{"formula": "rock-salt PbSe", "sg": "Fm-3m", "case": "interstitial F", "xc": "r2SCAN+rVV10", "net atomic charge of F from Bader analysis, defect charge state -1 [e]": -0.82}
{"formula": "amorphous In-Ga-O with In:Ga = 1:5", "case": "O atom (bonded to 3 Ga; 2.70 Å from the defect) at an O vacancy holding two H (charge +2; as one H on metal and a hydroxyl; the missing O was bonded to 1 In and 2 Ga; nearest metals Ga at 1.8 Å, Ga at 1.9 Å, In at 2.5 Å, Ga at 3.2 Å and Ga at 3.6 Å)", "xc": "HSE06 on r2SCAN geometries", "remark": "such values missed their lab check; a learned potential made the glass", "C_Q (e²qQ/h) of ¹⁷O [MHz]": 6.05}